Simulation summary

vdW-DF3-opt1 run on ZrRu2Sn [P4/mmm] finished: theoretical E_LUMO − E_HOMO = 0.000 eV
SevenNet-0 (machine-learned potential) run on beta-strontium orthosilicate finished: heat of formation = -3.06 eV per atom; vs observed: formation enthalpy = -2329 kJ/mol (monoclinic)
HISS+SOC run on Ti2TaNbAl10Hg2 [Pmm2], close pair (remark: doubtful: it includes the strain energy of another functional's geometry) finished: pairwise interaction energy ΔE_int (positive = repulsive) = -0.846 eV
DFT-PBEsol run on brownmillerite-type dicalcium aluminate, palladium replacing calcium, 25% Pd doping finished: net magnetic moment of the simulation cell (spin only) = 2 μ_B, largest atomic spin magnetic moment = 1.186 μ_B
DFT (LDA) run on InGaAl3Sb5 [Cm] finished: theoretical band gap = 0.53 eV
mBEEF run on NiAlS2 [I-42d], (110) surface, 3.7 Å film finished: CBM depth below vacuum = 4.54 eV
MACE-MPA-0 (machine-learned potential) run on HfTi2Te6, Bi substituting for Ti in a sheet, 1 in 8 finished: ΔE_sub = 2.26 eV
AM05 run on MoPd₂Ge₃ [Pmc2₁, No. 26] finished: N(E) within ~0.4 eV of EF = 0.315 states/eV per atom
DFT-PBEsol run on Cs₂IrCl₄Br₂ [I4/mmm, No. 139], (100)-oriented surface, 7.4 Å slab finished: N(E) within ~0.2 eV of EF = 0.827 states/eV per atom, spin polarization near EF = -79.07 %, largest atomic spin magnetic moment = 0.533 μ_B
PBEsol+D3(BJ) run on Na₂BiInSe₄ [P2/m, No. 10], neutral antisite bismuth on the sodium sublattice (site 1 of 2), 32-atom supercell (remark: doubtful) finished: theoretical E_LUMO − E_HOMO = 0.000 eV
DFT-r2SCAN run on FeCoNi₄ [Pmm2, No. 25], neutral interstitial hydrogen, 36-atom supercell finished: maximum host-atom displacement Δr_max = 0.076 Å
HISS run on YFeF₆ [C2/m, No. 12], (100)-oriented surface, 13.1 Å slab finished: valence band maximum below the vacuum level = 11.53 eV
HSE12s run on SrAg₆F₈ [R3̄, No. 148], sulfur replacing fluorine (7-fold site), 1/16 substitution (remark: doubtful: the run may have ended in a false, metastable or unconverged electronic or spin state) finished: theoretical maximum gap around the Fermi energy = 1.717 eV, theoretical E_LUMO − E_HOMO = 0.000 eV, largest atomic spin magnetic moment = 0.276 μ_B
DFT-r2SCAN run on Sc2TeSe [P63/mmc], S substituting for Te, 1 in 8 finished: ΔE_sub = -0.95 eV
DFT (LDA) run on Ga₂AsBi [I4̄2d, No. 122], (110)-oriented surface, 19.1 Å slab (remark: doubtful: it includes the strain energy of another functional's geometry) finished: surface energy per unit area = 0.64 J/m2
DFT-HSE06 run on Ru₃CuAl₂ [P3̄m1, No. 164], (101̄0)-oriented surface, 14.5 Å slab finished: WF = 4.80 eV